Calculated properties

- BaTi5O11 (space group P21/c, #14): r2SCAN shifted to the HSE06 gap long-wavelength refractive index 2.23, ε∞ 4.99, refractive index at 589 nm 2.31, double refraction at long wavelengths 0.060, refractive-index anisotropy at 589 nm 0.065, Abbe's number 22
- Ba7Mn(BO3)6 (space group R-3, #148): r2SCAN+U shifted to the HSE06 gap long-wavelength refractive index 1.84, ε∞ 3.39, refractive index at 589 nm 1.91, double refraction at long wavelengths 0.028, refractive-index anisotropy at 589 nm 0.046, Abbe's number 12
- RbKIn2Cl4 (space group P2/m, #10): r2SCAN+rVV10 shifted to the HSE06 gap long-wavelength refractive index 1.86, ε∞ 3.46, refractive index at 589 nm 1.93, double refraction at long wavelengths 0.002, refractive-index anisotropy at 589 nm 0.001, Abbe's number 17
- NaDyCu2F8 (space group I422, #97): r2SCAN shifted to the HSE06 gap long-wavelength refractive index 1.49, ε∞ 2.21, refractive index at 589 nm 1.49, double refraction at long wavelengths 0.027, refractive-index anisotropy at 589 nm 0.029, Abbe's number 84
- SrBe2MnF8 (space group C2/m): r2SCAN+U shifted to the HSE06 gap long-wavelength refractive index 1.40, ε∞ 1.96, refractive index at 589 nm 1.41, double refraction at long wavelengths 0.017, refractive-index anisotropy at 589 nm 0.017, Abbe's number 110
- RbCuSb2Se4·H2O (space group Pnma, #62): r2SCAN shifted to the HSE06 gap long-wavelength refractive index 3.13, ε∞ 9.82, refractive index at 589 nm 3.86, double refraction at long wavelengths 0.562, refractive-index anisotropy at 589 nm 1.209, direct optical absorption onset E_onset at 1 μm⁻¹ 1.42 eV
- FrAuBr2Cl (space group I4/mmm, #139): r2SCAN+rVV10 shifted to the HSE06 gap long-wavelength refractive index 3.18, ε∞ 10.1, double refraction at long wavelengths 1.645, refractive-index anisotropy at 589 nm 0.789, direct optical absorption onset E_onset at 1 μm⁻¹ 0.88 eV, calculated absorption threshold measured from the band-gap energy 0.03 eV
- C14H14AgN5O3 (space group P2/c, #13): r2SCAN+rVV10 shifted to the HSE06 gap long-wavelength refractive index 1.84, ε∞ 3.39, refractive index at 589 nm 1.93, double refraction at long wavelengths 0.248, refractive-index anisotropy at 589 nm 0.313, Abbe's number 11
- CsGdZnO3 (space group Cmcm): r2SCAN shifted to the HSE06 gap long-wavelength refractive index 1.84, ε∞ 3.40, refractive index at 589 nm 1.88, double refraction at long wavelengths 0.088, refractive-index anisotropy at 589 nm 0.094, Abbe's number 36
- PtIrI6Br (space group P312): r2SCAN+rVV10 shifted to the HSE06 gap long-wavelength refractive index 3.20, ε∞ 10.2, refractive index at 589 nm 2.80, double refraction at long wavelengths 0.123, refractive-index anisotropy at 589 nm 0.086, direct optical absorption onset E_onset at 1 μm⁻¹ 1.33 eV
- Na4TlBr5 (space group Immm, #71): r2SCAN+rVV10 shifted to the HSE06 gap long-wavelength refractive index 1.83, ε∞ 3.36, refractive index at 589 nm 1.89, double refraction at long wavelengths 0.068, refractive-index anisotropy at 589 nm 0.088, Abbe's number 21
- YNpCl6 (space group C2, #5): r2SCAN+rVV10 shifted to the HSE06 gap long-wavelength refractive index 1.72, ε∞ 2.96, refractive index at 589 nm 1.75, double refraction at long wavelengths 0.065, refractive-index anisotropy at 589 nm 0.076, Abbe's number 35
- CaErAgTe3 (space group P21/m): r2SCAN+rVV10 shifted to the HSE06 gap long-wavelength refractive index 2.90, ε∞ 8.42, refractive index at 589 nm 3.35, double refraction at long wavelengths 0.066, refractive-index anisotropy at 589 nm 0.194, direct optical absorption onset E_onset at 1 μm⁻¹ 1.78 eV
- Na2YAcS4 (space group P2/m, #10): r2SCAN+rVV10 shifted to the HSE06 gap long-wavelength refractive index 2.19, ε∞ 4.79, refractive index at 589 nm 2.29, double refraction at long wavelengths 0.106, refractive-index anisotropy at 589 nm 0.128, Abbe's number 16
- CsK2MgBr5 (space group Immm, #71): r2SCAN+rVV10 shifted to the HSE06 gap long-wavelength refractive index 1.69, ε∞ 2.85, refractive index at 589 nm 1.72, double refraction at long wavelengths 0.006, refractive-index anisotropy at 589 nm 0.006, Abbe's number 37
- chalcopyrite Ga2SbAs: r2SCAN+rVV10 shifted to the HSE06 gap long-wavelength refractive index 3.52, ε∞ 12.4, refractive index at 589 nm 4.31, double refraction at long wavelengths 0.001, refractive-index anisotropy at 589 nm 0.018, direct optical absorption onset E_onset at 1 μm⁻¹ 1.17 eV
- AgAtCl2 (space group C2/m, #12): r2SCAN+rVV10 shifted to the HSE06 gap long-wavelength refractive index 2.31, ε∞ 5.32, refractive index at 589 nm 2.55, double refraction at long wavelengths 0.797, refractive-index anisotropy at 589 nm 1.116, direct optical absorption onset E_onset at 1 μm⁻¹ 1.56 eV
- Lu2S3 (space group Pnma): r2SCAN shifted to the HSE06 gap long-wavelength refractive index 2.69, ε∞ 7.25, refractive index at 589 nm 2.96, double refraction at long wavelengths 0.065, refractive-index anisotropy at 589 nm 0.122, direct optical absorption onset E_onset at 1 μm⁻¹ 2.13 eV
- RbCo2SbCl8 (space group R-3, #148): r2SCAN+U+rVV10 shifted to the HSE06 gap long-wavelength refractive index 1.93, ε∞ 3.71, refractive index at 589 nm 2.00, double refraction at long wavelengths 0.020, refractive-index anisotropy at 589 nm 0.024, Abbe's number 17
- EuLuSi4N7 (space group P63mc, #186): r2SCAN shifted to the HSE06 gap long-wavelength refractive index 2.13, ε∞ 4.54, refractive index at 589 nm 2.19, double refraction at long wavelengths 0.015, refractive-index anisotropy at 589 nm 0.025, direct optical absorption onset E_onset at 1 μm⁻¹ 2.83 eV
- C20H19F (space group P-1, #2): r2SCAN+rVV10 shifted to the HSE06 gap long-wavelength refractive index 1.81, ε∞ 3.26, refractive index at 589 nm 1.86, double refraction at long wavelengths 0.332, refractive-index anisotropy at 589 nm 0.389, Abbe's number 18
- SmZn3P3 (space group P63/mmc, #194): r2SCAN shifted to the HSE06 gap long-wavelength refractive index 3.38, ε∞ 11.4, refractive index at 589 nm 4.38, double refraction at long wavelengths 0.057, refractive-index anisotropy at 589 nm 0.697, direct optical absorption onset E_onset at 1 μm⁻¹ 1.97 eV
- AsSe2 (space group C2/m): r2SCAN+rVV10 shifted to the HSE06 gap long-wavelength refractive index 3.70, ε∞ 13.7, refractive index at 589 nm 4.66, double refraction at long wavelengths 1.096, refractive-index anisotropy at 589 nm 1.894, direct optical absorption onset E_onset at 1 μm⁻¹ 1.58 eV
- Na3Er2TmTe6 (space group C2/m): r2SCAN+rVV10 shifted to the HSE06 gap long-wavelength refractive index 2.60, ε∞ 6.77, refractive index at 589 nm 2.90, double refraction at long wavelengths 0.170, refractive-index anisotropy at 589 nm 0.298, direct optical absorption onset E_onset at 1 μm⁻¹ 2.99 eV